First-principles data

triclinic Mg$_6$W$_3$O$_{14}$N (space group P1, triclinic), dopants far apart by vdW-DF2 → net spin moment of the cell 2 μB, largest spin moment on one atom 0.507 μB
orthorhombic magnesium orthovanadate (space group Cmce, orthorhombic), substitutional gallium on the magnesium site (site 2 of 2), 1 out of 6 by r²SCAN → net spin moment of the cell 1 μB, largest spin moment on one atom 0.364 μB
SiBiTe$_3$, neutral silicon antisite on the bismuth site in a sheet, 30 atoms per supercell by LDA (remark: doubtful) → net spin moment of the cell 0.500 μB, largest spin moment on one atom 0.112 μB
trigonal ordered Mg$_{0.125}$Cd$_{0.875}$O (space group P3m1, trigonal), substitutional copper on the cadmium site (site 2 of 3), 1 out of 21 by GGA-PBEsol (remark: doubtful: the moment doesn't fit the electron count, so bands are partly filled on this k-mesh) → net spin moment of the cell 1.25 μB, largest spin moment on one atom 0.650 μB